Calculated properties

one-shot HSE06 on r2SCAN+rVV10 orbitals and geometries gives a t-HfO2 (100) slab in vacuum (P42/nmc, 5 cation layers) (clean slab, indexed to a 3.6 × 3.6 × 5.2 Å bulk cell) (remark: this method missed its lab check; the k-mesh can miss a band edge) an ionization energy from the bulk VBM averaged over both surfaces of 6.90 eV.
one-shot HSE06 on r2SCAN+rVV10 orbitals and geometries gives a free-standing (100) slab of nonpolar orthorhombic (Pbcn) ZrO2 with 6 cation layers (orientation referred to a 5.0 Å × 5.6 Å × 5.2 Å cell, in-plane strain ε_xx = ε_yy = +3%, uncovered faces) (remark: not checked against measurements; the Pbcn crystal isn't quite a minimum; the k-mesh can miss a band edge) an energy from the valence band maximum to the vacuum level (average of both surfaces) of 8.43 eV, an E_vac − E_CBM averaged over both faces of 2.65 eV and a calculated VBM–CBM gap (counting any surface states) of 5.77 eV.
r2SCAN+rVV10 predicts that an unsupported 6-cation-layer Hf0.5Zr0.5O2 (010) slab cleaved from the monoclinic P21/c phase (alternating planes of hafnium and zirconium, subjected to a biaxial strain of +1.5%, pristine surfaces) (remark: not checked against measurements; the k-mesh can miss a band edge) has an energy from the valence band maximum to the vacuum level (average of both surfaces) of 8.11 eV, an E_vac − E_CBM averaged over both faces of 4.08 eV and a calculated VBM–CBM gap (counting any surface states) of 4.03 eV.